Simulation summary

crystal	space group	theory	result
Sc3PdCu2Al3	P-62m	DFT (r2SCAN)	mean Bader charge on scandium atoms 1.55 e; mean Bader charge on palladium atoms -3.05 e; mean Bader charge on copper atoms -1.92 e; mean Bader charge on aluminum atoms 0.75 e
Tl5Pb3Cl12	P-62m	r2SCAN+rVV10	V/N 30 Å³ per atom
KUCl5	C2/c	r2SCAN+U	n-type DOS effective mass 23 m₀; effective density of states at the conduction band edge at room temperature 2.7e+21 cm^-3; energy of the next same-spin conduction band above the lowest conduction band 0.30 eV; density-of-states mass md* for holes 26 m₀; hole effective density of states (Nv) at room temperature 3.4e+21 cm^-3; splitting between the top valence band and the next same-spin band 0.00 eV
Ga2BiAs	R3m	r2SCAN+rVV10	DOS at the Fermi level 0.065 per eV per atom
U2RuPt3Si4	P-4m2	DFT (r2SCAN)	NN Pt–Si separation 2.40 angstrom; NN Ru–Si separation 2.46 angstrom; NN U–Si separation 3.18 angstrom
Sc4Rh5Al	P4/mmm	DFT (r2SCAN)	DOS at the Fermi level 0.23 per eV per atom
RbY3F10	P6_3mc	DFT (r2SCAN)	effective hole mass parallel to the ab plane 46 m₀
Sr2HfS4	P2_1/m	r2SCAN+rVV10	electric field gradient (EFG) Vzz at hafnium nuclei 13.8 ×10²¹ V/m²; electric field gradient asymmetry η at the hafnium nucleus 0.46; magnitude of e²qQ/h at the Hf site 1129 MHz; highest nuclear quadrupole resonance frequency of hafnium 236 MHz
Pb2Cu2Br7	C2/m	hybrid DFT (HSE06)	computed band gap 1.2 eV
NiCo2FeSe6	R3	DFT (r2SCAN)	V/N 17 Å³ per atom
YInSnBr6	P312	r2SCAN+rVV10	heat of formation -1.4 eV/atom
Hf2ZrN4	Cmcm	DFT (r2SCAN)	splitting of the top two valence bands 0.24 eV